DFT results

The etch step (*O)3Si(OCH3) + H2O(g) → (*O)3Si(OH) + CH3OH(g) (H2O replacing OCH3) on α-cristobalite SiO2(101) surface with 4.9 single silanols/nm² (1.63 nm² cell) was studied in HSE06-D3(BJ)//r2SCAN+rVV10, where its E_LUMO of the reacted slab (E_vac = 0, any gas product removed) equals -1.40 eV.

The etch step (*Si)GeH2F + HCl(g) → *SiH + GeH2ClF(g) (HCl breaking the last Ge-Si back bond) on Si(111), with one H on each top Si atom (1.15 nm² cell) was studied in r2SCAN+rVV10 (remark: its k-points omit Γ, so the gap may be too wide), where its E_LUMO of the reacted slab (E_vac = 0, any gas product removed) equals -3.62 eV.